| compound | symmetry | system | theory | result |
|---|---|---|---|---|
| Pd4Se | P-421c, tetragonal | under uniaxial strain of +1.5% in the [001] direction | DFT-PBE | N(E) within ~0.2 eV of E_F 0.492 states/eV per atom; strain energy per atom 0.755 meV per atom; uniaxial stress (tension positive) 0.982 GPa |
| TaW2CN2 | Amm2, orthorhombic | cell parameters taken from VW2CN2 | DFT (LDA) | N(E) within ~0.2 eV of E_F 0.296 states/eV per atom |